Relaxed structures from a DFT study of the etch step (*O)SiF3 + H2O(g) → *OH + SiF3(OH)(g) (H2O breaking the last Si-O back bond; once the site has reacted with 2 HF) on amorphous SiO2 with 1.4 free OH per nm²

They can include metastable forms, forms that only their symmetry keeps from distorting, and reference structures, such as a clean host or a free molecule. Many lattices were held, and may come from another functional. Learned potentials proposed many of the starting structures, and made any amorphous part.

A slab (3 F, 9 H, 57 O and 29 Si atoms), relaxed in r2SCAN+rVV10 with the first 34 atoms held:
98
Lattice="12.0481 0 0 -0.1842 12.0409 0 0 0 25" pbc="T T F"
H 6.495 8.504 6
H 1.397 2.37 6.221
H 5.891 4.253 6.189
H 11.44 11.547 6.235
O 0.269 11.591 6.618
O 0.771 2.226 6.933
O 8.161 3.645 7.092
H 10.633 4.226 7.212
Si 6.606 3.958 7.436
Si 6.571 8.685 7.449
Si 0.771 0.764 7.654
O 7.192 10.182 7.744
H 2.94 4.14 7.884
Si 9.444 3.98 8.027
O 5.941 2.668 8.148
O 7.549 7.546 8.092
O 5.076 8.57 8.086
O 2.237 0.405 8.21
O 6.488 5.182 8.481
O 9.145 0.083 8.704
O 11.695 0.874 8.784
O 9.067 5.368 8.81
O 3.884 10.753 8.875
O 9.703 2.679 8.951
Si 7.654 6.183 8.968
Si 7.948 10.878 9.001
Si 3.326 0.06 9.347
Si 10.2 1.178 9.301
Si 4.285 9.267 9.312
O 8.806 9.659 9.647
O 2.968 8.441 9.835
O 6.863 11.426 10.101
O 5.329 9.28 10.562
O 2.308 11.819 10.685
Si 3.038 4.287 9.375
O 4.467 1.138 9.634
Si 5.36 2.459 9.621
O 3.083 5.88 9.559
O 4.417 3.696 10.026
O 1.816 3.641 10.233
O 6.694 2.328 10.524
O 7.339 6.413 10.541
Si 2.888 7.048 10.631
O 10.34 1.047 10.883
O 1.464 6.927 11.35
Si 9.116 9.462 11.264
O 9.071 3.193 11.613
O 11.727 3.171 11.652
Si 1.279 3.35 11.749
O 4.147 7.092 11.663
O 10.557 10.035 11.683
Si 7.039 11.531 11.703
Si 7.66 2.448 11.778
O 8.999 7.918 11.79
Si 10.425 2.296 11.93
Si 5.038 8.425 11.941
Si 7.666 6.983 12.015
O 7.96 10.274 12.077
Si 1.969 0.293 12.151
O 8.112 0.853 12.186
O 1.948 1.937 12.242
H 10.797 6.826 12.438
O 6.449 7.924 12.548
O 0.293 11.787 12.488
O 11.34 6.052 12.635
O 5.719 11.792 12.589
O 1.53 4.676 12.694
Si 0.901 6.208 12.698
O 4.233 9.386 12.923
O 6.81 3.017 12.987
Si 11.223 10.724 13.019
O 7.858 5.83 13.133
O 2.827 11.707 13.225
O 10.31 1.639 13.367
O -0.053 9.531 13.805
Si 9.09 0.598 13.936
O 1.332 7.212 13.913
Si 3.545 10.437 13.939
O 9.987 11.352 13.901
Si 5.951 11.998 14.249
O 7.543 11.662 14.403
Si 7.043 2.633 14.56
Si 1.071 8.674 14.629
Si 7.703 5.524 14.744
O 2.429 9.576 14.725
O 5.9 1.484 14.813
O 8.473 1.915 14.813
F 11.364 4.02 14.794
O 4.781 11.037 14.848
H 6.738 7.526 15.004
O 7.007 4.113 15.21
O 9.232 5.473 15.29
O 6.846 6.685 15.456
Si 10.507 4.745 15.885
O 0.594 8.442 16.146
H 0.199 7.597 16.382
F 11.445 5.835 16.54
F 10.137 3.713 17

A slab (3 F, 9 H, 57 O and 29 Si atoms), relaxed in r2SCAN+rVV10 with the first 34 atoms held:
98
Lattice="12.0481 0 0 -0.1842 12.0409 0 0 0 25" pbc="T T F"
H 6.495 8.504 6
H 1.397 2.37 6.221
H 5.891 4.253 6.189
H 11.44 11.547 6.235
O 0.269 11.591 6.618
O 0.771 2.226 6.933
O 8.161 3.645 7.092
H 10.633 4.226 7.212
Si 6.606 3.958 7.436
Si 6.571 8.685 7.449
Si 0.771 0.764 7.654
O 7.192 10.182 7.744
H 2.94 4.14 7.884
Si 9.444 3.98 8.027
O 5.941 2.668 8.148
O 7.549 7.546 8.092
O 5.076 8.57 8.086
O 2.237 0.405 8.21
O 6.488 5.182 8.481
O 9.145 0.083 8.704
O 11.695 0.874 8.784
O 9.067 5.368 8.81
O 3.884 10.753 8.875
O 9.703 2.679 8.951
Si 7.654 6.183 8.968
Si 7.948 10.878 9.001
Si 3.326 0.06 9.347
Si 10.2 1.178 9.301
Si 4.285 9.267 9.312
O 8.806 9.659 9.647
O 2.968 8.441 9.835
O 6.863 11.426 10.101
O 5.329 9.28 10.562
O 2.308 11.819 10.685
Si 3.046 4.29 9.372
O 3.109 5.883 9.538
O 4.467 1.137 9.633
Si 5.362 2.456 9.62
O 4.419 3.692 10.029
O 1.819 3.659 10.234
O 6.699 2.317 10.514
O 7.341 6.402 10.549
Si 2.891 7.04 10.618
O 10.332 1.05 10.885
O 1.464 6.896 11.321
Si 9.114 9.457 11.266
O 9.068 3.2 11.598
O 11.734 3.164 11.649
Si 1.285 3.355 11.749
O 4.144 7.087 11.658
O 10.556 10.03 11.689
Si 7.04 11.53 11.702
Si 7.659 2.456 11.771
O 8.989 7.914 11.786
Si 10.421 2.305 11.926
Si 5.029 8.423 11.934
Si 7.664 6.977 12.026
Si 1.962 0.302 12.144
O 7.962 10.276 12.077
O 8.107 0.858 12.192
O 1.967 1.946 12.238
H 10.778 6.807 12.527
O 6.438 7.926 12.547
O 0.265 11.839 12.451
O 11.336 6.022 12.592
O 5.712 11.781 12.579
O 1.525 4.674 12.704
Si 0.89 6.205 12.68
O 4.215 9.377 12.918
O 6.799 3.029 12.967
Si 11.215 10.764 13.002
O 7.842 5.851 13.179
O 2.791 11.687 13.231
O 10.293 1.673 13.374
O -0.002 9.63 13.811
Si 9.067 0.622 13.927
O 1.313 7.255 13.859
Si 3.54 10.431 13.938
O 9.978 11.382 13.887
Si 5.942 11.995 14.238
O 7.533 11.665 14.399
Si 7.004 2.639 14.543
Si 1.074 8.694 14.595
H 6.191 7.406 14.66
F 10.149 7.709 14.674
O 5.868 1.48 14.783
O 8.432 1.925 14.804
Si 7.446 5.581 14.77
O 2.452 9.562 14.761
O 4.774 11.033 14.841
O 6.895 4.103 15.204
O 6.316 6.637 15.225
O 8.819 5.73 15.616
F 11.398 5.696 15.703
Si 10.133 6.609 15.807
O 0.531 8.301 16.069
H 0.406 8.996 16.719
F 10.101 7.316 17.203

A slab (3 F, 9 H, 57 O and 29 Si atoms), relaxed in r2SCAN+rVV10 with the first 34 atoms held:
98
Lattice="12.0481 0 0 -0.1842 12.0409 0 0 0 25" pbc="T T F"
H 6.495 8.504 6
H 1.397 2.37 6.221
H 5.891 4.253 6.189
H 11.44 11.547 6.235
O 0.269 11.591 6.618
O 0.771 2.226 6.933
O 8.161 3.645 7.092
H 10.633 4.226 7.212
Si 6.606 3.958 7.436
Si 6.571 8.685 7.449
Si 0.771 0.764 7.654
O 7.192 10.182 7.744
H 2.94 4.14 7.884
Si 9.444 3.98 8.027
O 5.941 2.668 8.148
O 7.549 7.546 8.092
O 5.076 8.57 8.086
O 2.237 0.405 8.21
O 6.488 5.182 8.481
O 9.145 0.083 8.704
O 11.695 0.874 8.784
O 9.067 5.368 8.81
O 3.884 10.753 8.875
O 9.703 2.679 8.951
Si 7.654 6.183 8.968
Si 7.948 10.878 9.001
Si 3.326 0.06 9.347
Si 10.2 1.178 9.301
Si 4.285 9.267 9.312
O 8.806 9.659 9.647
O 2.968 8.441 9.835
O 6.863 11.426 10.101
O 5.329 9.28 10.562
O 2.308 11.819 10.685
Si 3.037 4.288 9.376
O 4.467 1.139 9.631
Si 5.36 2.46 9.622
O 3.095 5.881 9.565
O 4.413 3.696 10.027
O 1.813 3.648 10.236
O 6.678 2.343 10.545
O 7.325 6.408 10.539
Si 2.887 7.049 10.634
O 10.342 1.043 10.883
Si 9.117 9.451 11.262
O 1.467 6.919 11.353
O 9.071 3.189 11.599
O 11.727 3.166 11.664
O 4.15 7.092 11.68
O 10.556 10.026 11.684
Si 7.044 11.526 11.704
Si 7.662 2.447 11.79
Si 1.279 3.347 11.752
O 9.004 7.896 11.756
Si 10.42 2.292 11.93
Si 5.035 8.448 11.943
Si 7.661 6.99 12.009
O 7.965 10.267 12.071
Si 1.966 0.287 12.153
O 8.107 0.852 12.186
O 1.949 1.932 12.24
H 10.787 6.805 12.477
O 6.447 7.945 12.527
O 0.288 11.784 12.482
O 11.343 6.033 12.64
O 5.719 11.772 12.589
O 1.531 4.671 12.702
Si 0.9 6.205 12.706
O 4.199 9.387 12.914
O 6.846 3.017 13.022
Si 11.222 10.718 13.017
O 7.778 5.84 13.152
O 2.809 11.696 13.239
H 4.926 5.986 13.338
O 10.296 1.644 13.37
O -0.051 9.524 13.797
O 1.336 7.218 13.908
O 10.003 11.352 13.914
Si 9.095 0.583 13.955
Si 3.534 10.43 13.954
O 5.273 5.618 14.158
Si 5.958 11.977 14.249
O 7.55 11.633 14.391
Si 6.844 5.525 14.491
F 8.745 8.527 14.529
Si 7.075 2.609 14.596
Si 1.067 8.673 14.633
O 5.918 1.462 14.816
O 2.431 9.561 14.754
O 4.779 11.025 14.849
O 8.485 1.868 14.864
O 7.053 4.086 15.256
O 7.308 6.628 15.599
Si 8.306 7.833 15.871
O 0.581 8.442 16.152
H 11.833 7.931 16.321
F 9.639 7.342 16.556
F 7.646 8.897 16.803

A slab (3 F, 11 H, 58 O and 29 Si atoms), relaxed in r2SCAN+rVV10 with the first 34 atoms held:
101
Lattice="12.0481 0 0 -0.1842 12.0409 0 0 0 25" pbc="T T F"
H 6.495 8.504 6
H 1.397 2.37 6.221
H 5.891 4.253 6.189
H 11.44 11.547 6.235
O 0.269 11.591 6.618
O 0.771 2.226 6.933
O 8.161 3.645 7.092
H 10.633 4.226 7.212
Si 6.606 3.958 7.436
Si 6.571 8.685 7.449
Si 0.771 0.764 7.654
O 7.192 10.182 7.744
H 2.94 4.14 7.884
Si 9.444 3.98 8.027
O 5.941 2.668 8.148
O 7.549 7.546 8.092
O 5.076 8.57 8.086
O 2.237 0.405 8.21
O 6.488 5.182 8.481
O 9.145 0.083 8.704
O 11.695 0.874 8.784
O 9.067 5.368 8.81
O 3.884 10.753 8.875
O 9.703 2.679 8.951
Si 7.654 6.183 8.968
Si 7.948 10.878 9.001
Si 3.326 0.06 9.347
Si 10.2 1.178 9.301
Si 4.285 9.267 9.312
O 8.806 9.659 9.647
O 2.968 8.441 9.835
O 6.863 11.426 10.101
O 5.329 9.28 10.562
O 2.308 11.819 10.685
Si 3.048 4.288 9.375
O 4.471 1.137 9.634
Si 5.368 2.456 9.626
O 3.096 5.88 9.572
O 4.428 3.697 10.029
O 1.828 3.631 10.223
O 6.693 2.319 10.548
O 7.299 6.442 10.521
Si 2.869 7.048 10.639
O 10.345 1.057 10.884
Si 9.111 9.447 11.262
O 1.452 6.903 11.36
O 9.08 3.194 11.607
O 11.75 3.183 11.658
O 4.135 7.099 11.684
O 10.546 10.043 11.661
Si 7.045 11.537 11.701
Si 7.671 2.456 11.797
Si 1.307 3.356 11.75
O 8.963 7.92 11.794
Si 10.444 2.312 11.924
Si 5.026 8.443 11.941
Si 7.655 6.97 12.001
O 7.954 10.272 12.08
Si 1.967 0.295 12.15
O 8.13 0.847 12.216
O 1.964 1.936 12.241
O 0.28 11.807 12.465
O 6.437 7.941 12.557
O 5.73 11.806 12.596
O 1.596 4.675 12.684
O 11.378 6.03 12.722
Si 0.929 6.205 12.746
O 4.233 9.401 12.929
O 6.839 3.002 13.023
Si 11.229 10.722 12.987
O 7.751 5.776 13.078
O 2.807 11.694 13.236
O 10.331 1.657 13.364
H 4.938 5.948 13.388
H 10.835 6.413 13.424
O -0.027 9.545 13.759
Si 9.117 0.605 13.913
O 1.392 7.238 13.919
O 9.982 11.346 13.872
Si 3.529 10.433 13.959
O 5.304 5.586 14.199
Si 5.945 12.006 14.257
H 6.974 8.696 14.387
O 7.545 11.596 14.418
Si 6.894 5.56 14.502
Si 7.095 2.634 14.602
Si 1.057 8.686 14.636
O 5.941 1.478 14.838
O 8.49 1.848 14.838
O 2.44 9.561 14.76
H 7.9 9.986 14.779
O 4.781 11.037 14.849
F 9.762 6.914 14.943
O 7.71 9.013 14.938
O 7.122 4.104 15.255
O 7.38 6.741 15.46
Si 8.679 7.757 15.811
F 9.754 9.01 15.985
O 0.487 8.447 16.113
H 11.593 8.624 16.252
F 8.611 7.511 17.376

A slab (3 F, 11 H, 58 O and 29 Si atoms), relaxed in r2SCAN+rVV10 with the first 34 atoms held:
101
Lattice="12.0481 0 0 -0.1842 12.0409 0 0 0 25" pbc="T T F"
H 6.495 8.504 6
H 1.397 2.37 6.221
H 5.891 4.253 6.189
H 11.44 11.547 6.235
O 0.269 11.591 6.618
O 0.771 2.226 6.933
O 8.161 3.645 7.092
H 10.633 4.226 7.212
Si 6.606 3.958 7.436
Si 6.571 8.685 7.449
Si 0.771 0.764 7.654
O 7.192 10.182 7.744
H 2.94 4.14 7.884
Si 9.444 3.98 8.027
O 5.941 2.668 8.148
O 7.549 7.546 8.092
O 5.076 8.57 8.086
O 2.237 0.405 8.21
O 6.488 5.182 8.481
O 9.145 0.083 8.704
O 11.695 0.874 8.784
O 9.067 5.368 8.81
O 3.884 10.753 8.875
O 9.703 2.679 8.951
Si 7.654 6.183 8.968
Si 7.948 10.878 9.001
Si 3.326 0.06 9.347
Si 10.2 1.178 9.301
Si 4.285 9.267 9.312
O 8.806 9.659 9.647
O 2.968 8.441 9.835
O 6.863 11.426 10.101
O 5.329 9.28 10.562
O 2.308 11.819 10.685
Si 3.051 4.284 9.373
O 4.468 1.137 9.634
Si 5.369 2.454 9.623
O 3.097 5.877 9.562
O 4.429 3.694 10.03
O 1.826 3.631 10.218
O 6.705 2.304 10.523
O 7.322 6.42 10.536
Si 2.869 7.045 10.627
O 10.342 1.053 10.885
O 1.444 6.903 11.337
Si 9.112 9.44 11.265
O 9.075 3.193 11.601
O 11.741 3.18 11.65
Si 1.297 3.352 11.74
O 4.127 7.094 11.676
O 10.556 10.015 11.685
Si 7.045 11.524 11.7
Si 7.668 2.449 11.78
O 8.967 7.91 11.794
Si 10.435 2.31 11.924
Si 5.02 8.445 11.94
Si 7.64 6.982 12.023
Si 1.962 0.297 12.146
O 7.967 10.274 12.08
O 8.124 0.843 12.212
O 1.954 1.936 12.236
O 6.421 7.946 12.538
O 0.277 11.802 12.466
O 5.722 11.786 12.582
O 1.572 4.675 12.674
O 11.365 5.996 12.712
Si 0.915 6.199 12.714
O 4.181 9.397 12.899
O 6.813 2.996 12.986
Si 11.222 10.73 13.002
H 4.83 5.829 13.076
H 10.797 6.665 13.109
O 7.728 5.837 13.162
O 2.8 11.707 13.237
O 10.318 1.661 13.367
O 5.163 5.338 13.836
O -0.034 9.579 13.829
Si 9.089 0.62 13.906
O 1.371 7.245 13.881
Si 3.526 10.438 13.943
O 9.967 11.357 13.874
Si 5.929 11.995 14.241
Si 6.663 5.508 14.418
O 7.53 11.626 14.414
Si 7.033 2.631 14.569
Si 1.079 8.674 14.621
O 5.892 1.468 14.804
O 8.449 1.882 14.81
F 9.93 7.761 14.773
O 2.433 9.582 14.761
O 4.773 11.024 14.84
H 7.815 10.085 15.032
O 6.965 4.097 15.222
H 6.774 7.567 15.342
O 7.858 9.194 15.459
O 6.841 6.628 15.56
Si 9.263 8.603 15.935
O 0.568 8.271 16.096
F 10.258 9.759 16.346
H 0.268 8.978 16.673
F 9.115 7.67 17.177

A slab (3 F, 11 H, 58 O and 29 Si atoms), relaxed in r2SCAN+rVV10 with the first 34 atoms held:
101
Lattice="12.0481 0 0 -0.1842 12.0409 0 0 0 25" pbc="T T F"
H 6.495 8.504 6
H 1.397 2.37 6.221
H 5.891 4.253 6.189
H 11.44 11.547 6.235
O 0.269 11.591 6.618
O 0.771 2.226 6.933
O 8.161 3.645 7.092
H 10.633 4.226 7.212
Si 6.606 3.958 7.436
Si 6.571 8.685 7.449
Si 0.771 0.764 7.654
O 7.192 10.182 7.744
H 2.94 4.14 7.884
Si 9.444 3.98 8.027
O 5.941 2.668 8.148
O 7.549 7.546 8.092
O 5.076 8.57 8.086
O 2.237 0.405 8.21
O 6.488 5.182 8.481
O 9.145 0.083 8.704
O 11.695 0.874 8.784
O 9.067 5.368 8.81
O 3.884 10.753 8.875
O 9.703 2.679 8.951
Si 7.654 6.183 8.968
Si 7.948 10.878 9.001
Si 3.326 0.06 9.347
Si 10.2 1.178 9.301
Si 4.285 9.267 9.312
O 8.806 9.659 9.647
O 2.968 8.441 9.835
O 6.863 11.426 10.101
O 5.329 9.28 10.562
O 2.308 11.819 10.685
Si 3.047 4.291 9.374
O 3.132 5.884 9.55
O 4.471 1.135 9.63
Si 5.364 2.456 9.624
O 4.414 3.688 10.03
O 1.815 3.673 10.24
O 6.684 2.345 10.545
O 7.326 6.412 10.538
Si 2.891 7.044 10.62
O 10.352 1.046 10.882
O 1.449 6.876 11.298
Si 9.116 9.453 11.263
O 9.079 3.191 11.596
O 11.73 3.179 11.669
O 4.131 7.102 11.69
O 10.556 10.029 11.677
Si 7.047 11.528 11.706
Si 7.67 2.446 11.789
Si 1.285 3.351 11.752
O 9.006 7.896 11.754
Si 10.427 2.293 11.928
Si 5.029 8.454 11.949
Si 7.662 6.99 12.012
O 7.963 10.264 12.071
Si 1.965 0.29 12.151
O 8.118 0.851 12.177
O 1.955 1.938 12.232
H 10.827 6.813 12.378
O 6.44 7.94 12.53
O 0.279 11.804 12.467
O 5.726 11.78 12.593
O 1.535 4.67 12.715
O 11.362 6.081 12.716
Si 0.94 6.214 12.695
O 4.2 9.396 12.924
O 6.863 3.012 13.026
Si 11.233 10.719 13.006
O 7.788 5.84 13.15
O 2.798 11.695 13.24
H 4.92 5.957 13.306
O 10.305 1.65 13.371
O -0.009 9.529 13.754
O 1.423 7.242 13.852
O 10.016 11.353 13.908
Si 9.108 0.583 13.958
Si 3.533 10.44 13.968
O 5.271 5.523 14.091
Si 5.965 11.983 14.255
O 7.56 11.64 14.385
Si 6.835 5.519 14.478
Si 7.094 2.612 14.601
H 10.688 6.102 14.585
F 8.743 8.523 14.571
Si 1.085 8.67 14.62
O 5.936 1.468 14.826
O 2.435 9.576 14.782
O 8.505 1.87 14.873
O 4.771 11.053 14.851
O 7.081 4.091 15.256
O 10.506 6.391 15.495
O 7.224 6.643 15.579
Si 7.875 8.08 15.807
H 10.457 5.583 16.018
F 6.736 9.146 15.979
H 11.836 7.704 16.099
O 0.518 8.348 16.084
F 8.743 8.114 17.107

A slab (3 F, 11 H, 58 O and 29 Si atoms), relaxed in r2SCAN+rVV10 with the first 34 atoms held:
101
Lattice="12.0481 0 0 -0.1842 12.0409 0 0 0 25" pbc="T T F"
H 6.495 8.504 6
H 1.397 2.37 6.221
H 5.891 4.253 6.189
H 11.44 11.547 6.235
O 0.269 11.591 6.618
O 0.771 2.226 6.933
O 8.161 3.645 7.092
H 10.633 4.226 7.212
Si 6.606 3.958 7.436
Si 6.571 8.685 7.449
Si 0.771 0.764 7.654
O 7.192 10.182 7.744
H 2.94 4.14 7.884
Si 9.444 3.98 8.027
O 5.941 2.668 8.148
O 7.549 7.546 8.092
O 5.076 8.57 8.086
O 2.237 0.405 8.21
O 6.488 5.182 8.481
O 9.145 0.083 8.704
O 11.695 0.874 8.784
O 9.067 5.368 8.81
O 3.884 10.753 8.875
O 9.703 2.679 8.951
Si 7.654 6.183 8.968
Si 7.948 10.878 9.001
Si 3.326 0.06 9.347
Si 10.2 1.178 9.301
Si 4.285 9.267 9.312
O 8.806 9.659 9.647
O 2.968 8.441 9.835
O 6.863 11.426 10.101
O 5.329 9.28 10.562
O 2.308 11.819 10.685
Si 3.034 4.29 9.376
O 4.467 1.139 9.631
Si 5.359 2.461 9.623
O 3.093 5.882 9.563
O 4.409 3.694 10.027
O 1.807 3.657 10.24
O 6.678 2.345 10.546
O 7.335 6.427 10.535
Si 2.889 7.049 10.635
O 10.348 1.045 10.884
Si 9.12 9.449 11.264
O 1.465 6.909 11.353
O 9.068 3.19 11.6
O 11.721 3.179 11.679
O 4.149 7.09 11.679
O 10.565 10.019 11.675
Si 7.047 11.525 11.703
Si 7.656 2.451 11.795
Si 1.279 3.349 11.756
O 8.999 7.905 11.8
Si 10.417 2.294 11.928
Si 5.03 8.449 11.943
Si 7.646 6.992 12.018
O 7.978 10.276 12.071
Si 1.971 0.288 12.154
O 8.111 0.854 12.187
O 1.945 1.934 12.238
H 10.798 6.807 12.515
O 6.448 7.97 12.521
O 0.292 11.783 12.48
O 5.722 11.767 12.586
O 1.532 4.669 12.715
O 11.351 6.029 12.667
Si 0.92 6.208 12.719
O 4.179 9.393 12.895
O 6.835 3.007 13.027
Si 11.229 10.712 13.009
O 7.744 5.824 13.13
O 2.817 11.708 13.24
O 10.295 1.659 13.379
H 5.012 6.038 13.495
O -0.052 9.519 13.796
Si 9.089 0.578 13.947
O 1.346 7.227 13.91
Si 3.534 10.432 13.95
O 10.003 11.355 13.891
H 10.339 4.943 14.033
Si 5.959 11.96 14.248
O 5.376 5.841 14.361
O 7.554 11.627 14.385
Si 7.053 2.595 14.603
Si 6.95 5.53 14.563
Si 1.072 8.682 14.644
O 5.911 1.438 14.817
H 9.877 3.695 14.836
O 9.791 4.655 14.779
O 2.43 9.575 14.751
O 4.785 11.007 14.844
O 8.481 1.866 14.861
O 6.994 4.047 15.282
O 7.584 6.542 15.657
F 10.102 7.236 15.885
O 0.606 8.452 16.162
H 11.828 7.978 16.303
Si 8.809 6.733 16.653
F 9.162 5.468 17.498
F 8.459 7.884 17.659

A slab (3 F, 11 H, 58 O and 29 Si atoms), relaxed in r2SCAN+rVV10 with the first 34 atoms held:
101
Lattice="12.0481 0 0 -0.1842 12.0409 0 0 0 25" pbc="T T F"
H 6.495 8.504 6
H 1.397 2.37 6.221
H 5.891 4.253 6.189
H 11.44 11.547 6.235
O 0.269 11.591 6.618
O 0.771 2.226 6.933
O 8.161 3.645 7.092
H 10.633 4.226 7.212
Si 6.606 3.958 7.436
Si 6.571 8.685 7.449
Si 0.771 0.764 7.654
O 7.192 10.182 7.744
H 2.94 4.14 7.884
Si 9.444 3.98 8.027
O 5.941 2.668 8.148
O 7.549 7.546 8.092
O 5.076 8.57 8.086
O 2.237 0.405 8.21
O 6.488 5.182 8.481
O 9.145 0.083 8.704
O 11.695 0.874 8.784
O 9.067 5.368 8.81
O 3.884 10.753 8.875
O 9.703 2.679 8.951
Si 7.654 6.183 8.968
Si 7.948 10.878 9.001
Si 3.326 0.06 9.347
Si 10.2 1.178 9.301
Si 4.285 9.267 9.312
O 8.806 9.659 9.647
O 2.968 8.441 9.835
O 6.863 11.426 10.101
O 5.329 9.28 10.562
O 2.308 11.819 10.685
Si 3.037 4.288 9.372
O 4.467 1.14 9.634
Si 5.36 2.463 9.622
O 3.085 5.88 9.572
O 4.415 3.7 10.026
O 1.812 3.63 10.213
O 6.682 2.347 10.542
O 7.315 6.411 10.538
Si 2.861 7.05 10.635
O 10.351 1.056 10.884
O 1.435 6.912 11.346
Si 9.115 9.453 11.265
O 9.083 3.202 11.589
O 11.747 3.177 11.676
Si 1.303 3.354 11.743
O 4.12 7.099 11.69
O 10.554 10.041 11.677
Si 7.05 11.536 11.701
Si 7.676 2.456 11.777
O 8.965 7.921 11.773
Si 10.434 2.309 11.926
Si 5.019 8.449 11.943
Si 7.652 6.997 12.007
Si 1.97 0.301 12.147
O 7.969 10.283 12.077
O 8.116 0.861 12.179
O 1.974 1.943 12.237
O 6.418 7.931 12.545
O 0.281 11.823 12.462
O 5.723 11.785 12.586
O 1.597 4.68 12.669
O 11.367 6.022 12.747
Si 0.908 6.197 12.719
O 4.179 9.403 12.901
O 6.863 3.02 13.015
Si 11.228 10.741 12.993
O 7.759 5.834 13.147
H 4.834 5.908 13.21
O 2.801 11.706 13.245
O 10.299 1.663 13.368
H 10.839 6.509 13.419
O 0.006 9.58 13.774
Si 9.103 0.598 13.947
O 1.391 7.239 13.896
O 10.016 11.367 13.91
O 5.194 5.441 13.975
Si 3.543 10.447 13.953
Si 5.968 11.989 14.242
Si 6.744 5.481 14.402
O 7.559 11.651 14.384
Si 7.08 2.612 14.588
Si 1.1 8.69 14.582
O 10.064 7.371 14.732
O 5.921 1.47 14.814
O 2.443 9.596 14.788
O 4.789 11.04 14.847
O 8.492 1.881 14.87
H 9.257 7.044 15.146
O 7.02 4.096 15.24
H 10.66 7.635 15.449
O 7.059 6.659 15.502
F 4.903 8.132 15.61
O 0.477 8.317 16.045
F 7.172 9.145 16.196
Si 6.303 7.844 16.259
H 0.5 9.004 16.716
F 6.077 7.491 17.769

A slab (3 F, 11 H, 58 O and 29 Si atoms), relaxed in r2SCAN+rVV10 with the first 34 atoms held:
101
Lattice="12.0481 0 0 -0.1842 12.0409 0 0 0 25" pbc="T T F"
H 6.495 8.504 6
H 1.397 2.37 6.221
H 5.891 4.253 6.189
H 11.44 11.547 6.235
O 0.269 11.591 6.618
O 0.771 2.226 6.933
O 8.161 3.645 7.092
H 10.633 4.226 7.212
Si 6.606 3.958 7.436
Si 6.571 8.685 7.449
Si 0.771 0.764 7.654
O 7.192 10.182 7.744
H 2.94 4.14 7.884
Si 9.444 3.98 8.027
O 5.941 2.668 8.148
O 7.549 7.546 8.092
O 5.076 8.57 8.086
O 2.237 0.405 8.21
O 6.488 5.182 8.481
O 9.145 0.083 8.704
O 11.695 0.874 8.784
O 9.067 5.368 8.81
O 3.884 10.753 8.875
O 9.703 2.679 8.951
Si 7.654 6.183 8.968
Si 7.948 10.878 9.001
Si 3.326 0.06 9.347
Si 10.2 1.178 9.301
Si 4.285 9.267 9.312
O 8.806 9.659 9.647
O 2.968 8.441 9.835
O 6.863 11.426 10.101
O 5.329 9.28 10.562
O 2.308 11.819 10.685
Si 3.043 4.291 9.372
O 3.102 5.884 9.538
O 4.467 1.138 9.634
Si 5.361 2.46 9.622
O 4.416 3.695 10.027
O 1.818 3.654 10.234
O 6.685 2.33 10.537
O 7.333 6.395 10.545
Si 2.9 7.042 10.62
O 10.339 1.047 10.884
O 1.47 6.894 11.326
Si 9.118 9.441 11.263
O 9.07 3.195 11.599
O 11.731 3.171 11.653
Si 1.285 3.353 11.748
O 4.155 7.087 11.652
O 10.565 10.006 11.694
Si 7.048 11.526 11.702
Si 7.66 2.456 11.785
O 9.001 7.891 11.761
Si 10.423 2.303 11.924
Si 5.039 8.421 11.938
Si 7.652 6.983 12.018
Si 1.961 0.295 12.144
O 7.985 10.282 12.075
O 8.11 0.857 12.195
O 1.952 1.936 12.239
H 10.799 6.811 12.533
O 6.473 7.986 12.512
O 0.278 11.799 12.464
O 5.722 11.777 12.589
O 1.538 4.666 12.708
O 11.365 6.042 12.673
Si 0.923 6.204 12.695
O 4.2 9.378 12.906
O 6.83 3.026 13.007
Si 11.22 10.734 13.008
O 7.773 5.854 13.182
O 2.793 11.689 13.238
O 10.305 1.654 13.365
O -0.022 9.582 13.83
Si 9.091 0.601 13.934
O 1.394 7.246 13.868
Si 3.546 10.432 13.928
O 10.001 11.364 13.906
Si 5.964 11.992 14.245
O 7.552 11.642 14.396
O 5.471 6.075 14.51
Si 7.072 2.633 14.578
Si 6.997 5.624 14.634
F 9.22 8.438 14.587
Si 1.079 8.669 14.604
O 5.92 1.476 14.812
O 8.481 1.886 14.84
O 2.461 9.557 14.777
O 4.783 11.028 14.844
H 5.11 6.766 15.117
O 7.062 4.101 15.246
O 7.825 6.539 15.715
Si 8.457 7.983 15.885
H 3.773 8.409 15.989
O 0.559 8.261 16.078
O 4.638 8.011 16.157
H 5.256 8.751 16.202
F 7.343 9.056 16.187
H 0.007 8.867 16.576
F 9.477 8.025 17.073
